Calculated properties

Crystal & Method & Remark & Diffusion barrier of the Ti interstitial or interstitialcy along [1$\bar{1}$0] [eV] & Diffusion barrier of the Ti interstitial or interstitialcy along [33$\bar{2}$] [eV] \\
\hline
Ti diffusion along the Σ11 (113)[1-10] symmetric tilt grain boundary in bcc Mo & r2SCAN & this method missed its lab check & 1.36 & 1.61 \\